ωB97M-V/SMD//B3LYP-D4 predicts that the aqueous cleavage of the Si-Sb bond of SiH2(OH)-SbH2 (a cluster model of antimony-doped silicon) by water (3 additional explicit water molecules, pure water, direct pathway without an adduct) (remark: this method missed its lab check) has an electronic part (gas phase) of the Gibbs activation barrier at 25 °C of 94.8 kJ/mol, a continuum solvation correction ΔΔG_solv to the free-energy barrier at 25 °C of -64.7 kJ/mol, a contribution of the zero-point energy change to the free energy of activation at 25 °C of -4.6 kJ/mol, a thermal contribution to the activation enthalpy (excluding zero-point energy) at 25 °C of 1.6 kJ/mol and an entropy term (-TΔS) of the free energy barrier at 25 °C of 35.1 kJ/mol.

ωB97M-V/SMD//B3LYP-D4 predicts that Si–O bond cleavage in Si(OH)3-OSi(OH)3 (SiO2 cluster model) by HF with HCl in aqueous solution (3 extra explicit H2O, [preassociated etchant] = 1 M, associative mechanism) (remark: this method missed its lab check) has an electronic part (gas phase) of the Gibbs activation barrier at 25 °C of -95.8 kJ/mol, a continuum solvation correction ΔΔG_solv to the free-energy barrier at 25 °C of 60.3 kJ/mol, a contribution of the zero-point energy change to the free energy of activation at 25 °C of 21.5 kJ/mol, a thermal contribution to the activation enthalpy (excluding zero-point energy) at 25 °C of -5.3 kJ/mol and an entropy term (-TΔS) of the free energy barrier at 25 °C of 68.2 kJ/mol.

ωB97M-V/SMD//B3LYP-D4 gives the breaking of the In-N bond in a cluster model of InN, InCl2(H2O)-NH2, on reaction with H3PO4 in the aqueous phase (plus 3 explicit H2O, etchant conc. 1 M, route beginning with attachment of the incoming group to the metal) (remark: this method missed its lab check; the metal has fewer neighbors than in many solids, so may react far more easily than its film; the metal may hold too few waters; ωB97M-V's barriers on metals are below measured ones) an electronic part (gas phase) of the Gibbs activation barrier at 25 °C of 61.0 kJ/mol, a continuum solvation correction ΔΔG_solv to the free-energy barrier at 25 °C of 10.3 kJ/mol, a contribution of the zero-point energy change to the free energy of activation at 25 °C of -4.2 kJ/mol, a thermal contribution to the activation enthalpy (excluding zero-point energy) at 25 °C of -1.7 kJ/mol and an entropy term (-TΔS) of the free energy barrier at 25 °C of 2.8 kJ/mol.

ωB97M-V/SMD//B3LYP-D4 gives the wet-etch reaction in which aqueous OH⁻ breaks the Ge-Ge bond of germanium modeled as a GeH2F-GeH3 cluster (3 additional explicit H₂O, etchant at 1 mol L⁻¹, associative reaction path) (remark: this method missed its lab check; ωB97M-V's barriers for Ge and SiGe are far above those from measured etch rates) an electronic part (gas phase) of the Gibbs activation barrier at 25 °C of 81.3 kJ/mol, a continuum solvation correction ΔΔG_solv to the free-energy barrier at 25 °C of 26.9 kJ/mol, a contribution of the zero-point energy change to the free energy of activation at 25 °C of -20.2 kJ/mol, a thermal contribution to the activation enthalpy (excluding zero-point energy) at 25 °C of 0.5 kJ/mol and an entropy term (-TΔS) of the free energy barrier at 25 °C of -5.4 kJ/mol.

ωB97M-V/SMD//B3LYP-D4 predicts that the aqueous cleavage of the Si-N bond of Si(NH2)2-NH in the ring Si(NH2)2NH(SiH2NH)2 (a cluster model of silicon nitride) by HF2⁻ (3 further explicit waters, etchant at 1 mol/L, associative path) (remark: this method missed its lab check; ωB97M-V's Si-N barriers are far below those from measured etch rates) has an electronic part (gas phase) of the Gibbs activation barrier at 25 °C of -44.6 kJ/mol, a continuum solvation correction ΔΔG_solv to the free-energy barrier at 25 °C of 10.1 kJ/mol, a contribution of the zero-point energy change to the free energy of activation at 25 °C of 23.0 kJ/mol, a thermal contribution to the activation enthalpy (excluding zero-point energy) at 25 °C of -2.9 kJ/mol and an entropy term (-TΔS) of the free energy barrier at 25 °C of 61.4 kJ/mol.

ωB97M-V/SMD//B3LYP-D4 predicts that hydrolysis of the Ta–N bond by liquid water in the TaO(OH)2-NHTaO(OH)2 cluster model of an oxidized tantalum nitride surface (hydrolytic cleavage in neat water with 3 additional explicit waters) (remark: this method missed its lab check; the metal has fewer neighbors than in many solids, so may react far more easily than its film; the metal may hold too few waters; ωB97M-V's barriers on metals are below measured ones; forms with a further bridge, which can be much lower, were left out) has an electronic part (gas phase) of the Gibbs activation barrier at 25 °C of 43.8 kJ/mol, a continuum solvation correction ΔΔG_solv to the free-energy barrier at 25 °C of 6.2 kJ/mol, a contribution of the zero-point energy change to the free energy of activation at 25 °C of -5.1 kJ/mol, a thermal contribution to the activation enthalpy (excluding zero-point energy) at 25 °C of 0.1 kJ/mol and an entropy term (-TΔS) of the free energy barrier at 25 °C of -1.2 kJ/mol.

ωB97M-V/SMD//B3LYP-D4 predicts that the breaking of the Si-O bond in a cluster model of SiO2, Si(OSiH3)F2-OSiH3, on reaction with NH3 in the aqueous phase (3 additional explicit H₂O, etchant at 1 mol L⁻¹, associative reaction path) (remark: this method missed its lab check) has an electronic part (gas phase) of the Gibbs activation barrier at 25 °C of 48.6 kJ/mol, a continuum solvation correction ΔΔG_solv to the free-energy barrier at 25 °C of 14.7 kJ/mol, a contribution of the zero-point energy change to the free energy of activation at 25 °C of -7.8 kJ/mol, a thermal contribution to the activation enthalpy (excluding zero-point energy) at 25 °C of -7.0 kJ/mol and an entropy term (-TΔS) of the free energy barrier at 25 °C of 16.6 kJ/mol.

ωB97M-V/SMD//B3LYP-D4 predicts that the oxidative attack of aqueous HO2⁻ on the Si–Sn bond of the SiH3–SnH3 cluster model of SiGeSn (with 3 extra water molecules treated explicitly, 1 mol L⁻¹ etchant, oxidation via a multistep mechanism) (remark: this method missed its lab check) has an electronic part (gas phase) of the Gibbs activation barrier at 25 °C of -76.1 kJ/mol, a continuum solvation correction ΔΔG_solv to the free-energy barrier at 25 °C of 69.2 kJ/mol, a contribution of the zero-point energy change to the free energy of activation at 25 °C of 3.7 kJ/mol, a thermal contribution to the activation enthalpy (excluding zero-point energy) at 25 °C of 2.0 kJ/mol and an entropy term (-TΔS) of the free energy barrier at 25 °C of 43.3 kJ/mol.

ωB97M-V/SMD//B3LYP-D4 predicts that silicon nitride Si-N scission by HF2⁻ with NH4⁺ (aqueous, cluster model Si(OH)3-NH2) (3 extra explicit H2O, [preassociated etchant] = 1 M, associative mechanism) (remark: this method missed its lab check; ωB97M-V's Si-N barriers are far below those from measured etch rates) has an electronic part (gas phase) of the Gibbs activation barrier at 25 °C of -60.0 kJ/mol, a continuum solvation correction ΔΔG_solv to the free-energy barrier at 25 °C of 6.5 kJ/mol, a contribution of the zero-point energy change to the free energy of activation at 25 °C of 20.8 kJ/mol, a thermal contribution to the activation enthalpy (excluding zero-point energy) at 25 °C of -3.6 kJ/mol and an entropy term (-TΔS) of the free energy barrier at 25 °C of 56.7 kJ/mol.

ωB97M-V/SMD//B3LYP-D4 predicts that the aqueous cleavage of the Ge-N bond of Ge(OH)3-NHGeH3 (a cluster model of germanium oxynitride) by HF2⁻ (3 additional explicit H₂O, etchant at 1 mol L⁻¹, associative reaction path) (remark: this method missed its lab check) has an electronic part (gas phase) of the Gibbs activation barrier at 25 °C of 10.1 kJ/mol, a continuum solvation correction ΔΔG_solv to the free-energy barrier at 25 °C of 29.8 kJ/mol, a contribution of the zero-point energy change to the free energy of activation at 25 °C of -5.8 kJ/mol, a thermal contribution to the activation enthalpy (excluding zero-point energy) at 25 °C of 0.7 kJ/mol and an entropy term (-TΔS) of the free energy barrier at 25 °C of -2.9 kJ/mol.

ωB97M-V/SMD//B3LYP-D4 predicts that the aqueous cleavage of the Si-H bond of Si(SiH3)(CH3)(OH)-H (a cluster model of silicon with carbon) by HF2⁻ (3 additional explicit H₂O, etchant at 1 mol L⁻¹, associative reaction path) (remark: this method missed its lab check) has an electronic part (gas phase) of the Gibbs activation barrier at 25 °C of -60.0 kJ/mol, a continuum solvation correction ΔΔG_solv to the free-energy barrier at 25 °C of 65.7 kJ/mol, a contribution of the zero-point energy change to the free energy of activation at 25 °C of 2.6 kJ/mol, a thermal contribution to the activation enthalpy (excluding zero-point energy) at 25 °C of 0.4 kJ/mol and an entropy term (-TΔS) of the free energy barrier at 25 °C of 51.4 kJ/mol.

ωB97M-V/SMD//B3LYP-D4 predicts that the aqueous cleavage of the Hf-O bond of Hf(OH)3-OTi(OH)3 (a cluster model of doped or mixed HfO2) by HF (plus 3 explicit H2O, etchant conc. 1 M, route beginning with attachment of the incoming group to the metal) (remark: this method missed its lab check; the metal has fewer neighbors than in many solids, so may react far more easily than its film; the metal may hold too few waters; ωB97M-V's barriers on metals are below measured ones; forms with a further bridge, which can be much lower, were left out) has an electronic part (gas phase) of the Gibbs activation barrier at 25 °C of 49.8 kJ/mol, a continuum solvation correction ΔΔG_solv to the free-energy barrier at 25 °C of 22.4 kJ/mol, a contribution of the zero-point energy change to the free energy of activation at 25 °C of -3.9 kJ/mol, a thermal contribution to the activation enthalpy (excluding zero-point energy) at 25 °C of -2.9 kJ/mol and an entropy term (-TΔS) of the free energy barrier at 25 °C of 4.6 kJ/mol.

ωB97M-V/SMD//B3LYP-D4 predicts that the aqueous oxidation of the Si-Si bond of Si(OH)3-SiH2OH (a cluster model of silicon) by HO2⁻ (3 further explicit waters, etchant at 1 mol/L, multistep oxidation) (remark: this method missed its lab check; rough, as its top isn't a saddle) has an electronic part (gas phase) of the Gibbs activation barrier at 25 °C of 64.0 kJ/mol, a continuum solvation correction ΔΔG_solv to the free-energy barrier at 25 °C of -25.5 kJ/mol, a contribution of the zero-point energy change to the free energy of activation at 25 °C of -9.9 kJ/mol, a thermal contribution to the activation enthalpy (excluding zero-point energy) at 25 °C of 1.0 kJ/mol and an entropy term (-TΔS) of the free energy barrier at 25 °C of -2.6 kJ/mol.

ωB97M-V/SMD//B3LYP-D4 gives the breaking of the Si-O bond in a cluster model of SiO2, Si(OSiH3)F2-OSiH3, on reaction with H2SO4 in the aqueous phase (3 extra explicit H2O, [preassociated etchant] = 1 M, associative mechanism) (remark: this method missed its lab check) an electronic part (gas phase) of the Gibbs activation barrier at 25 °C of -23.9 kJ/mol, a continuum solvation correction ΔΔG_solv to the free-energy barrier at 25 °C of 20.5 kJ/mol, a contribution of the zero-point energy change to the free energy of activation at 25 °C of 11.0 kJ/mol, a thermal contribution to the activation enthalpy (excluding zero-point energy) at 25 °C of -1.9 kJ/mol and an entropy term (-TΔS) of the free energy barrier at 25 °C of 64.9 kJ/mol.

ωB97M-V/SMD//B3LYP-D4 gives the aqueous cleavage of the Si-C bond of Si(OH)3-CH2SiH3 (a cluster model of SiC or SiCO) by acid hydrolysis with H3O⁺ (6 further explicit waters, etchant at 1 mol/L, direct path with no adduct) (remark: this method missed its lab check; probably too high, as the hydronium must stay beside the bond) an electronic part (gas phase) of the Gibbs activation barrier at 25 °C of 62.0 kJ/mol, a continuum solvation correction ΔΔG_solv to the free-energy barrier at 25 °C of 42.8 kJ/mol, a contribution of the zero-point energy change to the free energy of activation at 25 °C of -1.2 kJ/mol, a thermal contribution to the activation enthalpy (excluding zero-point energy) at 25 °C of -0.2 kJ/mol and an entropy term (-TΔS) of the free energy barrier at 25 °C of 53.8 kJ/mol.

ωB97M-V/SMD//B3LYP-D4 gives the Sn(OH)3-OSi(OH)3 + HF2⁻ reaction in water (Sn–O bond breaking, Sn silicate cluster model) (plus 3 explicit H2O, etchant conc. 1 M, route beginning with attachment of the incoming group to the metal) (remark: this method missed its lab check; the metal has fewer neighbors than in many solids, so may react far more easily than its film; the metal may hold too few waters; ωB97M-V's barriers on metals are below measured ones; forms with a further bridge, which can be much lower, were left out) an electronic part (gas phase) of the Gibbs activation barrier at 25 °C of 4.1 kJ/mol, a continuum solvation correction ΔΔG_solv to the free-energy barrier at 25 °C of 46.5 kJ/mol, a contribution of the zero-point energy change to the free energy of activation at 25 °C of -0.1 kJ/mol, a thermal contribution to the activation enthalpy (excluding zero-point energy) at 25 °C of -2.4 kJ/mol and an entropy term (-TΔS) of the free energy barrier at 25 °C of 4.0 kJ/mol.

ωB97M-V/SMD//B3LYP-D4 predicts that the aqueous cleavage of the Si-O bond of Si(CH3)(OH)2-OH (a cluster model of a low-k organosilicate) by HF with H3O⁺ (3 further explicit waters, etchant at 1 mol/L, its parts already together, associative path) (remark: this method missed its lab check) has an electronic part (gas phase) of the Gibbs activation barrier at 25 °C of -51.0 kJ/mol, a continuum solvation correction ΔΔG_solv to the free-energy barrier at 25 °C of 47.2 kJ/mol, a contribution of the zero-point energy change to the free energy of activation at 25 °C of 13.4 kJ/mol, a thermal contribution to the activation enthalpy (excluding zero-point energy) at 25 °C of -2.8 kJ/mol and an entropy term (-TΔS) of the free energy barrier at 25 °C of 58.1 kJ/mol.

ωB97M-V/SMD//B3LYP-D4 predicts that the aqueous cleavage of the In-Sb bond of In(OH)2(H2O)-SbH2 (a cluster model of InSb) by HBr (3 further explicit waters, etchant at 1 mol/L, its parts already together, direct path with no adduct) (remark: this method missed its lab check; a lower path may exist; the metal has fewer neighbors than in many solids, so may react far more easily than its film; the metal may hold too few waters; ωB97M-V's barriers on metals are below measured ones) has an electronic part (gas phase) of the Gibbs activation barrier at 25 °C of 229.2 kJ/mol, a continuum solvation correction ΔΔG_solv to the free-energy barrier at 25 °C of -64.7 kJ/mol, a contribution of the zero-point energy change to the free energy of activation at 25 °C of -19.0 kJ/mol, a thermal contribution to the activation enthalpy (excluding zero-point energy) at 25 °C of -1.1 kJ/mol and an entropy term (-TΔS) of the free energy barrier at 25 °C of 1.5 kJ/mol.

ωB97M-V/SMD//B3LYP-D4 gives H3PO4-induced B–O bond rupture in aqueous solution for the borosilicate glass model B(OH)2-OSi(OH)3 (3 additional explicit H₂O, etchant at 1 mol L⁻¹, associative reaction path) (remark: this method missed its lab check) an electronic part (gas phase) of the Gibbs activation barrier at 25 °C of -106.2 kJ/mol, a continuum solvation correction ΔΔG_solv to the free-energy barrier at 25 °C of 94.1 kJ/mol, a contribution of the zero-point energy change to the free energy of activation at 25 °C of 0.6 kJ/mol, a thermal contribution to the activation enthalpy (excluding zero-point energy) at 25 °C of -5.3 kJ/mol and an entropy term (-TΔS) of the free energy barrier at 25 °C of 68.3 kJ/mol.

ωB97M-V/SMD//B3LYP-D4 predicts that the aqueous cleavage of the Zr-O bond of Zr(OH)3-OSi(OH)3 (a cluster model of a silicate of Zr) by acid hydrolysis with H3O⁺ (3 more waters included explicitly, 1 mol dm⁻³ etchant, proceeds by hydrolysis) (remark: this method missed its lab check; the metal has fewer neighbors than in many solids, so may react far more easily than its film; the metal may hold too few waters; ωB97M-V's barriers on metals are below measured ones; forms with a further bridge, which can be much lower, were left out) has an electronic part (gas phase) of the Gibbs activation barrier at 25 °C of 107.9 kJ/mol, a continuum solvation correction ΔΔG_solv to the free-energy barrier at 25 °C of -46.4 kJ/mol, a contribution of the zero-point energy change to the free energy of activation at 25 °C of -1.5 kJ/mol, a thermal contribution to the activation enthalpy (excluding zero-point energy) at 25 °C of -4.2 kJ/mol and an entropy term (-TΔS) of the free energy barrier at 25 °C of 7.9 kJ/mol.

ωB97M-V/SMD//B3LYP-D4 gives the aqueous cleavage of the Si-Si bond of Si(SiH3)2(OH)-SiH3 (a cluster model of silicon) by acid hydrolysis with H3O⁺ (3 further explicit waters, etchant at 1 mol/L, direct path with no adduct) (remark: this method missed its lab check; probably too high, as the hydronium must stay beside the bond) an electronic part (gas phase) of the Gibbs activation barrier at 25 °C of 262.2 kJ/mol, a continuum solvation correction ΔΔG_solv to the free-energy barrier at 25 °C of -169.6 kJ/mol, a contribution of the zero-point energy change to the free energy of activation at 25 °C of 6.7 kJ/mol, a thermal contribution to the activation enthalpy (excluding zero-point energy) at 25 °C of -7.0 kJ/mol and an entropy term (-TΔS) of the free energy barrier at 25 °C of 68.3 kJ/mol.

ωB97M-V/SMD//B3LYP-D4 predicts that the aqueous cleavage of the Si-N bond of Si(NH2)2(OH)-N(SiH3)2 (a cluster model of silicon nitride) by H3PO4 (3 further explicit waters, etchant at 1 mol/L, associative path) (remark: this method missed its lab check; probably overstates the barrier, as another protonated group would leave first; ωB97M-V's Si-N barriers are far below those from measured etch rates) has an electronic part (gas phase) of the Gibbs activation barrier at 25 °C of 29.2 kJ/mol, a continuum solvation correction ΔΔG_solv to the free-energy barrier at 25 °C of 37.9 kJ/mol, a contribution of the zero-point energy change to the free energy of activation at 25 °C of -15.2 kJ/mol, a thermal contribution to the activation enthalpy (excluding zero-point energy) at 25 °C of -1.9 kJ/mol and an entropy term (-TΔS) of the free energy barrier at 25 °C of 5.2 kJ/mol.

ωB97M-V/SMD//B3LYP-D4 predicts that the aqueous cleavage of the Si-O bond of Si(OSiH3)(CH3)2-OSiH3 (a cluster model of a low-k organosilicate) by acid hydrolysis with H3O⁺ (3 further explicit waters, etchant at 1 mol/L, associative path) (remark: this method missed its lab check; probably too high, as the hydronium must stay beside the bond) has an electronic part (gas phase) of the Gibbs activation barrier at 25 °C of 0.9 kJ/mol, a continuum solvation correction ΔΔG_solv to the free-energy barrier at 25 °C of 28.1 kJ/mol, a contribution of the zero-point energy change to the free energy of activation at 25 °C of 4.6 kJ/mol, a thermal contribution to the activation enthalpy (excluding zero-point energy) at 25 °C of -0.9 kJ/mol and an entropy term (-TΔS) of the free energy barrier at 25 °C of 54.6 kJ/mol.

ωB97M-V/SMD//B3LYP-D4 predicts that Si-Si bond oxidation by H2O2 in water (silicon cluster model Si(SiH3)3-SiH3) (with 3 extra water molecules treated explicitly, 1 mol L⁻¹ etchant, oxidation via a multistep mechanism) (remark: this method missed its lab check) has an electronic part (gas phase) of the Gibbs activation barrier at 25 °C of 62.2 kJ/mol, a continuum solvation correction ΔΔG_solv to the free-energy barrier at 25 °C of 8.0 kJ/mol, a contribution of the zero-point energy change to the free energy of activation at 25 °C of 0.7 kJ/mol, a thermal contribution to the activation enthalpy (excluding zero-point energy) at 25 °C of -3.9 kJ/mol and an entropy term (-TΔS) of the free energy barrier at 25 °C of 61.5 kJ/mol.

ωB97M-V/SMD//B3LYP-D4 predicts that the aqueous cleavage of the Si-N bond of Si(NHSiH3)(OH)2-NHSiH3 (a cluster model of silicon nitride) by water (helped by H3PO4) (3 further explicit waters, etchant at 1 mol/L, associative path) (remark: this method missed its lab check; ωB97M-V's Si-N barriers are far below those from measured etch rates) has an electronic part (gas phase) of the Gibbs activation barrier at 25 °C of 36.5 kJ/mol, a continuum solvation correction ΔΔG_solv to the free-energy barrier at 25 °C of 20.5 kJ/mol, a contribution of the zero-point energy change to the free energy of activation at 25 °C of -5.3 kJ/mol, a thermal contribution to the activation enthalpy (excluding zero-point energy) at 25 °C of -2.1 kJ/mol and an entropy term (-TΔS) of the free energy barrier at 25 °C of 3.4 kJ/mol.

ωB97M-V/SMD//B3LYP-D4 gives the aqueous cleavage of the Zr-O bond of ZrF3-OZr(OH)3 (a cluster model of ZrO2) by H2O2 (keeping its O-O bond) (3 further explicit waters, etchant at 1 mol/L, a path on which the metal first binds the new group) (remark: this method missed its lab check; the metal has fewer neighbors than in many solids, so may react far more easily than its film; the metal may hold too few waters; ωB97M-V's barriers on metals are below measured ones; forms with a further bridge, which can be much lower, were left out) an electronic part (gas phase) of the Gibbs activation barrier at 25 °C of 27.6 kJ/mol, a continuum solvation correction ΔΔG_solv to the free-energy barrier at 25 °C of 28.2 kJ/mol, a contribution of the zero-point energy change to the free energy of activation at 25 °C of -5.5 kJ/mol, a thermal contribution to the activation enthalpy (excluding zero-point energy) at 25 °C of 1.8 kJ/mol and an entropy term (-TΔS) of the free energy barrier at 25 °C of -6.0 kJ/mol.

ωB97M-V/SMD//B3LYP-D4 gives Si-O bond breaking by H2PO4⁻(aq) in SiO2 modeled as a Si(OH)3-OSiH3 cluster (3 additional explicit H₂O, etchant at 1 mol L⁻¹, associative reaction path) (remark: this method missed its lab check) an electronic part (gas phase) of the Gibbs activation barrier at 25 °C of -106.6 kJ/mol, a continuum solvation correction ΔΔG_solv to the free-energy barrier at 25 °C of 105.5 kJ/mol, a contribution of the zero-point energy change to the free energy of activation at 25 °C of 3.3 kJ/mol, a thermal contribution to the activation enthalpy (excluding zero-point energy) at 25 °C of -3.8 kJ/mol and an entropy term (-TΔS) of the free energy barrier at 25 °C of 63.3 kJ/mol.

ωB97M-V/SMD//B3LYP-D4 predicts that the aqueous cleavage of the Si-F bond of Si(OSiH3)3-F (a cluster model of fluorinated SiO2) by water (helped by F⁻) (3 further explicit waters, etchant at 1 mol/L, associative path) (remark: this method missed its lab check) has an electronic part (gas phase) of the Gibbs activation barrier at 25 °C of 65.7 kJ/mol, a continuum solvation correction ΔΔG_solv to the free-energy barrier at 25 °C of -6.7 kJ/mol, a contribution of the zero-point energy change to the free energy of activation at 25 °C of -5.8 kJ/mol, a thermal contribution to the activation enthalpy (excluding zero-point energy) at 25 °C of -2.3 kJ/mol and an entropy term (-TΔS) of the free energy barrier at 25 °C of 3.6 kJ/mol.

ωB97M-V/SMD//B3LYP-D4 gives Si–H bond scission by F⁻(aq) in the silicon model cluster Si(SiH3)F2–H (3 additional explicit H₂O, etchant at 1 mol L⁻¹, associative reaction path) (remark: this method missed its lab check) an electronic part (gas phase) of the Gibbs activation barrier at 25 °C of 134.6 kJ/mol, a continuum solvation correction ΔΔG_solv to the free-energy barrier at 25 °C of -45.4 kJ/mol, a contribution of the zero-point energy change to the free energy of activation at 25 °C of -1.2 kJ/mol, a thermal contribution to the activation enthalpy (excluding zero-point energy) at 25 °C of -4.4 kJ/mol and an entropy term (-TΔS) of the free energy barrier at 25 °C of 9.1 kJ/mol.

ωB97M-V/SMD//B3LYP-D4 predicts that Si–O bond scission by water in the low-k SiOCH cluster model Si(CH3)3–OSiH3 under aqueous conditions (3 additional explicit water molecules, pure water, direct pathway without an adduct) (remark: this method missed its lab check) has an electronic part (gas phase) of the Gibbs activation barrier at 25 °C of 169.2 kJ/mol, a continuum solvation correction ΔΔG_solv to the free-energy barrier at 25 °C of -65.0 kJ/mol, a contribution of the zero-point energy change to the free energy of activation at 25 °C of 0.5 kJ/mol, a thermal contribution to the activation enthalpy (excluding zero-point energy) at 25 °C of -0.9 kJ/mol and an entropy term (-TΔS) of the free energy barrier at 25 °C of 45.0 kJ/mol.

ωB97M-V/SMD//B3LYP-D4 predicts that Si–O scission by HF2⁻(aq) in the SiF3-OGe(OH)3 cluster representing the oxide of SiGe (3 additional explicit H₂O, etchant at 1 mol L⁻¹, associative reaction path) (remark: this method missed its lab check) has an electronic part (gas phase) of the Gibbs activation barrier at 25 °C of -58.1 kJ/mol, a continuum solvation correction ΔΔG_solv to the free-energy barrier at 25 °C of 86.7 kJ/mol, a contribution of the zero-point energy change to the free energy of activation at 25 °C of -1.2 kJ/mol, a thermal contribution to the activation enthalpy (excluding zero-point energy) at 25 °C of 0.5 kJ/mol and an entropy term (-TΔS) of the free energy barrier at 25 °C of -4.0 kJ/mol.

ωB97M-V/SMD//B3LYP-D4 gives the aqueous cleavage of the Si-H bond of SiH(GeH3)2-H (a cluster model of SiGe) by HF (3 further explicit waters, etchant at 1 mol/L, associative path) (remark: this method missed its lab check) an electronic part (gas phase) of the Gibbs activation barrier at 25 °C of 80.9 kJ/mol, a continuum solvation correction ΔΔG_solv to the free-energy barrier at 25 °C of -32.5 kJ/mol, a contribution of the zero-point energy change to the free energy of activation at 25 °C of -7.9 kJ/mol, a thermal contribution to the activation enthalpy (excluding zero-point energy) at 25 °C of 3.1 kJ/mol and an entropy term (-TΔS) of the free energy barrier at 25 °C of 43.1 kJ/mol.